{"formula": "LiNi9O10", "sg": "P-1", "case": "transition: Curie", "xc": "r2SCAN disordered spins", "mean-field Curie temperature from disordered local moments [K]": 496}